DFT results

- Cu2CdSiSe4 (I-42m, tetragonal), antimony on the selenium site (SbSe), substituted fraction x = 1/16: DFT-PBEsol substitution energy E_sub 1.6 eV
- post-perovskite CaIrO3, sulfur on the oxygen site (SO) (4-fold site), substituted fraction x = 1/18: mBEEF mean density of states in a window of roughly ±0.4 eV centred on EF 0.500 states/eV per atom
- Pt4SSe5Te2 (Pm, monoclinic), neutral tellurium-site vacancy (VTe) (site 2 of 2), 24-site supercell: r2SCAN+rVV10 mean density of states in a window of roughly ±0.4 eV centred on EF 0.310 states/eV per atom
- yttrium platinum sulfide (Y5PtS4) (I4/mmm, tetragonal), (100) slab, 3.9 Å thick film: r2SCAN+SOC E_vac − EF 3.0 eV
- tetragonal Heusler Rh2CoSb, (100) slab, 7.9 Å thick film: DFT-PBEsol γ_surf 2.0 J/m2
- titanium niobium nitride (Ti2Nb3N5) (I4/mmm, tetragonal), (110) slab, 6.5 Å thick film: DFT (r2SCAN) E_vac − EF 2.8 eV
- Sr2ZnGeN (P2_1/m, monoclinic): r2SCAN+D3(BJ)-ATM formation enthalpy -0.7 eV/atom
- barium strontium magnesium arsenide (BaSrMgAs2) (Cmc2_1, orthorhombic): DFT-PBEsol cell volume per atom 30 Å³/atom
- intermetallic Mg14GaSn (P-6m2, hexagonal), neutral magnesium-site vacancy (VMg) (next to 2 Ga and 10 Mg), 32-site supercell: DFT (LDA) mean density of states in a window of roughly ±0.4 eV centred on EF 0.418 states/eV per atom
- MoVPt2Se8 (P2): PBEsol+DMFT maximum long-time d-shell magnetic moment in the paramagnetic phase 0.962 Bohr magnetons, max. d-shell μ_inst 2.032 Bohr magnetons
- rubidium nickel chloride (Rb2NiCl5) (I4mm, tetragonal), (100) slab, 10.5 Å thick film: PET-OMat-S (machine-learned potential) γ_surf 0.1 J/m2
- intermetallic Ca5Ga (P4/mmm, tetragonal), (110) slab, 7.9 Å thick film: DFT-PBEsol E_vac − EF 2.9 eV
- YMo2Si2C (P4/mmm, tetragonal), gallium on the silicon site (GaSi), substituted fraction x = 1/16: DFT (LDA) (remark: doubtful: it includes the strain energy of another functional's geometry) substitution energy E_sub 0.3 eV
- intermetallic Ba2Sr7 (P-31m, trigonal), neutral barium-site vacancy (VBa), 27-site supercell: DFT (r2SCAN) average outward displacement of the defect's nearest neighbors -0.045 Å, largest displacement magnitude among host-lattice atoms 0.183 Å
- intermetallic Y4Co4Ga (C2/m, monoclinic): HSE12s mean density of states in a window of roughly ±0.4 eV centred on EF 0.533 states/eV per atom
- VMoP2 (P-3m1), (10-10) surface, 5.4 Å film: PBEsol+DMFT maximum long-time d-shell magnetic moment in the paramagnetic phase 0.534 Bohr magnetons, max. d-shell μ_inst 1.975 Bohr magnetons, ratio of the quasiparticle effective mass to the band mass 1.401